Calculated properties

crystal	space group	theory	remark	result
Ba4RhO6	No. 167	DFT-HSE06	-	calculated direct band gap 1.51 eV
Bi6CdS8I4	P-1	r²SCAN+rVV10	-	calculated direct band gap 1.92 eV; calculated E_g (with SOC) 1.25 eV
AgCdGaTe3	No. 8	DFT-HSE06	-	calculated direct band gap 0.75 eV; calculated E_g (with SOC) 0.60 eV; calculated minimum direct band gap with spin-orbit coupling 0.60 eV
ordered Ba3AsSe0.5S0.5	No. 14	DFT-HSE06	-	calculated direct band gap 0.45 eV
Ca2ScPuO6	No. 14	r²SCAN+U	-	calculated direct band gap 1.87 eV; calculated E_g (with SOC) 1.88 eV
BaTa(BF4)F6	No. 13	DFT-HSE06	-	calculated direct band gap 8.25 eV; calculated E_g (with SOC) 8.15 eV; calculated minimum direct band gap with spin-orbit coupling 8.15 eV
Ag2MoO2F4	No. 12	DFT-HSE06	-	calculated direct band gap 2.45 eV; calculated E_g (with SOC) 2.27 eV
Li3HoBiSb	No. 156	DFT-HSE06	4f levels left out	calculated direct band gap 1.27 eV